DFT results

| Crystal | Symmetry | Functional | R(450 nm) [%] | R(550 nm) [%] | R(633 nm) [%] | R(650 nm) [%] |
|---|---|---|---|---|---|---|
| Ir2CuZn3 | Cmmm | r2SCAN | 52 | 55 | 57 | 58 |
| Sc2Mg2Ru | No. 139 | r2SCAN | 51 | 57 | 59 | 60 |
| NbV2W | No. 225 | r2SCAN | 56 | 57 | 55 | 54 |
| NaAu4Ga2 | No. 14 | r2SCAN | 64 | 67 | 68 | 67 |
| LaYPt4 | No. 216 | r2SCAN | 53 | 62 | 60 | 59 |
| ordered CuIn0.5Al1.5 | No. 115 | r2SCAN | 70 | 48 | 36 | 37 |
| NiPt3 | No. 65 | r2SCAN | 69 | 74 | 75 | 75 |
| Nb3WMo | No. 12 | r2SCAN | 58 | 58 | 60 | 61 |
| ScPd2Cu | Fm-3m | r2SCAN | 45 | 46 | 41 | 40 |
| Rh3Ge2 | Cmcm | r2SCAN | 49 | 52 | 52 | 52 |
| ScHfPdPt | F-43m | r2SCAN | 16 | 49 | 62 | 63 |
| Ba2CaAg2 | No. 127 | r2SCAN | 42 | 52 | 65 | 66 |
| La4GeTe3 | I4/mmm | r²SCAN+rVV10 | 26 | 30 | 30 | 30 |
| Y2MgRh4Sn3 | P-4m2 | r2SCAN | 49 | 53 | 51 | 51 |
| ZrGa2 | Imma | r2SCAN | 54 | 52 | 54 | 53 |
| Sr2Rh2CuGe3 | No. 38 | r2SCAN | 40 | 51 | 53 | 53 |